DFT results

Crystal & System & Functional & Remark & Initial-state Bader charge of As (no core hole) [e] & Bader charge on As in the core-hole state, including the charge of the hole [e] \\
\hline
clean (110)-oriented GaAs surface & surface As atom (bonded to H and 3 Ga; 0.3 Å below the adsorbate-free surface's top heavy atom) beside the adsorbed product of the step NH3 → NH2* + H* (NH3 dissociates at a bond to H), 0.74 nm⁻² coverage & r2SCAN on r2SCAN+rVV10 geometries & the product may have lower forms & -0.28 & -0.36 \\